Simulation summary

When Re5Mo3Zr4 (P-6m2) (spin-orbit: if heavy) is calculated with the Boltzmann equation for a metal (on r2SCAN's electron-phonon coupling, with PBEsol's spin-orbit correction), the intrinsic (phonon-limited) resistivity ρ at 300 K is 81.11 micro-ohm cm, the phonon-limited resistivity at 300 K along the most conductive direction (r2SCAN, with any spin-orbit correction) is 81.02 micro-ohm cm, the maximum-to-minimum directional resistivity ratio from r2SCAN with any spin-orbit coupling correction is 1.00, the electron mean free path at 300 K is 2.2 nm, the Drude relaxation time at 300 K (r2SCAN, with any spin-orbit correction) is 6.3 fs and the ρ(300 K) for 8 nm × 8 nm wire (r2SCAN, SOC-corrected where applicable) is 97.9 micro-ohm cm.
When BaBOF3 (P21/c) is calculated with HSE06, the frequency of the most intense IR-active phonon with the HSE06 hybrid functional is 1107 1/cm, the HSE06 IIR of the most intense line is 805 km/mol per formula unit, the total IR intensity per unit volume (HSE06) is 36.76 km/mol per Å³, the fraction of the total IR intensity in the strongest line (HSE06) is 27 % and the highest zone-centre vibrational wavenumber from HSE06, excluding the LO shift is 1260 1/cm.
When Cd5Si2As6 (P212121) is calculated with r2SCAN+rVV10, the magnetization M is 0.00 μ_B/atom.
When ReGdB2 (Pnma) is calculated with r2SCAN+rVV10, the calculated bandgap energy is 0.00 eV.
When a (1 0 0) slab of Hf3CN (Fddd) is calculated with r²SCAN, the WF is 3.45 eV.
When Ca3CdO4 (R-3m) is calculated with r²SCAN (remark: without LO-TO splitting), the highest-frequency Γ mode without LO–TO splitting is 534 1/cm.
When the (112) surface of Ag6SiO4(SO4) (I41/amd) is calculated with r2SCAN+rVV10, the surface energy σ is 0.76 J m-2.
We ran r2SCAN+rVV10 on Nb2NaRbSe4 (R3m) and found that its G is 43 GPa and its elastic modulus (E) is 107 GPa.